DFT results

We ran r2SCAN on an O atom (bonded to 1 Ga and 3 Zn; 2.48 Å from the defect) at an O vacancy (charge +2; the missing O was bonded to 1 Ga and 3 Zn; nearest metals Ga at 2.1 Å, Zn at 2.2 Å, Zn at 2.3 Å, Zn at 2.7 Å and Zn at 3.2 Å) in amorphous In-Ga-Zn-O (In:Ga:Zn = 2:1:2) (remark: not checked against measurements; a learned potential made the glass; includes a lasting rearrangement of the glass; without the cell's charged background, about 0.2 eV higher per unit of positive charge; with the core hole its sign may differ) and found that its O 1s BE shift (initial state only) vs. mean O BE of the defect-free film is 0.83 eV and its initial-state O 1s core-level binding energy shift relative to the same atom in the defect-free structure is 0.59 eV.
We ran HSE06 on interstitial C in a stack of monoclinic HfO2(010) between TiN(001) electrodes (2.1 Å from the electrode's outer plane at interface 1, 9.4×10¹³ per cm²) (remark: one site in one model; the defect moves or rebonds away from this site; includes another atom's leaving its site; includes a wider rearrangement of the stack; only its sign was checked against measurements) and found that its electron injection barrier shift (positive = EWF increase) is 1.00 eV.
We ran rev-vdW-DF2 on a 2-atom Ir cluster on α-cristobalite SiO2(101) with 4.9 Si-H per nm² (lowest form found, including any reaction with the surface) (remark: the same calculation in r2SCAN+rVV10 missed its lab check; may include a change of the surface itself; it reacts with the surface, and a lower structure may well be missing) and found that its energy released per atom when isolated adatoms aggregate into the cluster (positive if exothermic) is 1.29 eV.
We ran collision-limit rate theory on ωB97M-V//ωB97X-D3(BJ) on the gas-phase protolysis Ni(acac)2 + CH3OH → Ni(CH3O)(acac) + Hacac (Hacac: acetylacetone (enol), acac: acetylacetonate) (remark: this method missed its lab check on rates; no saddle was found, and the real rate may be far lower; a ground state's spin is unsure) and found that its log10 of an upper limit on the reaction probability per collision at 100 °C in the high-pressure limit is -13.5, its log10 of an upper limit on the reaction probability per collision at 200 °C in the high-pressure limit is -10.4, its log10 of an upper limit on the reaction probability per collision at 300 °C in the high-pressure limit is -8.3 and its log10 of an upper limit on the reaction probability per collision at 400 °C in the high-pressure limit is -6.9.
We ran LAK on r²SCAN geometries on an O atom (bonded to 1 In and 3 Zn at 1.90 to 2.50 Å) in amorphous In-Ga-Zn-O (In:Ga:Zn = 2:1:3) (pristine structure from quench run 1) (remark: such values missed their lab check; a learned potential made the glass) and found that its ¹⁷O quadrupolar coupling constant C_Q is 2.89 MHz.
When SiHMe3 adsorbed on 4H-SiC(0001), with one OH on each top Si atom (1.02 intact molecules per nm²) is calculated with r²SCAN+rVV10 (remark: an idealized termination), the minimum nonbonded H(ads)···O(surf) distance is 2.49 angstrom.
We ran rev-vdW-DF2//r²SCAN+rVV10 on the etch step *W + *F → WF(g) (the W is an adatom, and takes F from the terrace) on W(110) whose terrace holds 0.9 F atoms per nm² (cell area 1.13 nm²) (remark: not checked against measurements; a higher saddle may lie on the way; the open-shell product is less sure; the saddle may be that of another motion) and found that its overall energy barrier, desorption included (largest energy rise from any state to any later state) is 6.83 eV.
We ran HSE06 on r²SCAN geometries on an O atom (bonded to 3 In and 1 Ga; 3.75 Å from the defect) at interstitial H (charge +1; as a hydroxyl; nearest metals Ga at 2.4 Å, Zn at 2.6 Å, In at 2.7 Å, Ga at 2.8 Å and In at 2.9 Å) in amorphous In-Ga-Zn-O (In:Ga:Zn = 2:2:1) (remark: such values missed their lab check; a learned potential made the glass) and found that its ¹⁷O quadrupolar coupling constant C_Q is -2.10 MHz.
We ran rev-vdW-DF2 on the reaction Ir(CH2CHCH2)2* → Ir(CH2CHCH2)* + CH2CHCH2* on Ir(211) and found that its Ir-C bond length in the transition state (breaking bond) is 2.45 angstrom, its ν_imag of the transition state (magnitude, slab frozen) is 70 1/cm, its Bader charge on the adsorbate in the transition state (net) is -0.21 e and its change in forward activation energy on including zero-point energy is -0.03 eV.
We ran LDA on a 4-layer stack of BN in Ab Bc Cb Ac stacking (atomic planes listed from the bottom, A/B/C for anions and a/b/c for cations) (remark: not checked against measurements) and found that its van der Waals gap between the facing atomic planes of layers 1 and 2 from the bottom is 3.228 angstrom, its van der Waals gap between the facing atomic planes of layers 2 and 3 from the bottom is 3.260 angstrom and its van der Waals gap between the facing atomic planes of layers 3 and 4 from the bottom is 3.228 angstrom.
We ran r²SCAN+rVV10 on the polar o-phase of HfO₂ (Pca2₁) (film orientation (011), biaxial strain ε = -2%) and found that its ⟨Z*⟩ of Hf is 5.21 e and its ⟨Z*⟩ of O is -2.61 e.
We ran PBEsol on a perovskite SrTiO₃ supercell of 8 formula units with 2 Ti replaced by Ta and 1 Sr removed (lowest-energy configuration found, zero stress, space group P2, pseudocubic axes with a ≤ b ≤ c) (remark: not checked against measurements; omits the quantum motion that keeps real SrTiO3 non-polar; includes local shifts around the defects) and found that its mean polar off-centring of titanium along the a axis is 0.000 angstrom, its mean Ti polar displacement along the b axis is 0.000 angstrom and its average polar displacement of Ti along c is 0.105 angstrom.
When (diethylamino)trimethylsilane adsorbed on bare (110) face of molybdenum (supercell area of 1.12 nm²) is calculated with rev-vdW-DF2//r²SCAN+rVV10 (remark: this method missed its lab check on desorption), the molecular adsorption energy (negative if bound) is -0.95 eV.
When N on O's site in amorphous In-Ga-Zn oxide (In:Ga:Zn = 2:3:1) (at an O site originally bonded to Ga at 1.98 Å, In at 2.14 Å, In at 2.20 Å, In at 2.28 Å) is calculated with DD-PBE0 (remark: a learned potential made the glass; not checked against measurements, and a related check on crystals missed; a single hole may be bound too weakly; one site in one model), the correlation energy U including structural relaxation is -1.25 eV.
When a (11-20)-cut slab of B4 (wurtzite, P63mc) GaN with 10 cationic layers and vacuum on both sides (H₂O adsorbed on both faces, 4 per 29 Å² on each) is calculated with LDA on r²SCAN+rVV10 geometries (remark: the same calculation in r2SCAN+rVV10 missed its lab check), the surface formation energy (mean of both faces, relative to the crystal and free H2O at 0 K) is -1.95 J m⁻² and the [E(slab + n H₂O) − E(bare slab) − n E(H₂O)]/n is -1.780 eV.
We ran r²SCAN on r²SCAN+rVV10 geometries on the reaction Si-O + HBr → Si-Br + H-O of one molecule with one Si-O bond in a-Si₂N₂O (site-averaged over 3 representative bonds) (remark: the same calculation in r2SCAN+rVV10 missed its lab check on reaction energies; a learned potential made the glass; many such bonds gave no path; at some sites the attacked bond doesn't fully break) and found that its reaction energy relative to the gas-phase molecule and the pristine glass (negative = exothermic) is 2.41 eV.
We ran PW6B95-D3(BJ)//ωB97X-D3(BJ) on the metathesis reaction ScBr₃ + BH₃ → ScHBr₂ + BH₂Br in the gas phase (remark: not checked against measurements) and found that its enthalpy change of the reaction at 298 K is 132.7 kJ/mol.
When Al-site P in Al₇BN₈ [Cm] (at the 4b lattice site of an ordered alloy, with 4 nitrogen neighbours averaging 1.88 Å from the site, atoms exchanged with the pure elemental phases) is calculated with HSE06 (remark: a lower state may be missing; not checked against measurements), the energy of defect formation with the Fermi level at the gap centre is 1.90 eV, the ground-state defect charge for E_F − E_V = E_g/2 is 2 e and the formation energy at the VBM for charge state +2 is -3.16 eV.
We ran PBE0-D3(BJ) on the gas-phase reaction H2O2 → H2 + O2 (remark: not checked against measurements) and found that its reaction enthalpy Δ_rH at T = 298 K is 117.3 kJ/mol and its ΔS_rxn (298 K, 1 bar) is 103 J/(mol K).
We ran scalar-relativistic LDA on an isolated pair of neutral As and Br atoms (lowest electronic state found, classical scattering by the repulsive part of the potential, by centre-of-mass energy) (remark: not checked against measurements) and found that its momentum-transfer cross section at 100 eV is 4.18 Å², its momentum-transfer cross section at 300 eV is 2.55 Å², its momentum-transfer cross section at 1000 eV is 1.41 Å² and its momentum-transfer cross section at 3000 eV is 0.734 Å².
We ran LAK on r²SCAN geometries on an O atom (bonded to 3 Ga; 3.87 Å from the defect) at an O vacancy (charge +2; the missing O was bonded to 3 Ga; nearest metals Ga at 2.1 Å, Ga at 2.6 Å, Ga at 2.7 Å, Ga at 3.1 Å and Ga at 3.4 Å) in amorphous indium gallium oxide with an atomic In:Ga ratio of 1:5 (remark: such values missed their lab check; a learned potential made the glass; includes a lasting rearrangement of the glass) and found that its ¹⁷O quadrupolar coupling constant C_Q is 4.49 MHz.
We ran RPBE on Si₂H₆ on the bare RuAl(110) surface (coverage 1.00 per nm², reacted: split into 2 × SiH (on Ru) and 4 × H (on Ru), 4 Si-H and 1 Si-Si bonds opened) and found that its shortest adsorbate–surface Si–Ru distance is 2.29 angstrom.
When AlN(10-10), with one OH on each top Al and one H on each top N, after replacing 4.3 OH per nm² by F (cell area 0.93 nm²) is calculated with HSE06//r²SCAN+rVV10 (remark: the starting surface has a lower form), the valence band edge of the top half of the slab, referenced to the vacuum level is -8.55 eV and the local LUMO energy in the slab's upper half (vacuum level as zero) is -2.13 eV.
We ran ωB97M-V/SMD//B3LYP-D4 with no outer waters on the monocation [Ga(C₂H₃O₂)₂(H₂O)₄]⁺ in water solution (octahedral, singlet, ligand bound by 2 carboxyl O; ligand, in any protonation state: acetate) and found that its E(HOMO) is -10.703 eV, its LUMO energy level (E_LUMO, potentially a diffuse state) is 0.412 eV, its Gibbs energy of solvation in a continuum solvent is -330.7 kJ/mol and its total dipole moment (COM origin) is 12.55 D.